Computed values

Task: estimate the DFT-r2SCAN result for the Ta-W compound Ta3W4 in R3 (shear strain of +1.5% between the [1-100] and [11-20] directions).
Answer: theoretical band gap E_g 0.00 eV

Task: estimate the SCAN result for potassium yttrium tin oxide (KYSn2O6) in Amm2 (relaxed from the Cm phase).
Answer: theoretical band gap E_g 2.19 eV